First-principles data

At the GGA-PBEsol level, Os substituting for Ru (site 1 of 3) in Sc6Ru5Fe (C2/m) (1 in 10) shows a substitution energy of 0.4 eV.
At the r²SCAN level, a Mg substitutional on Zn (4-fold site) in monoclinic LaZn₃In (C2/m) (substituted fraction x = 1/18) shows a substitution energy of 0.2 eV.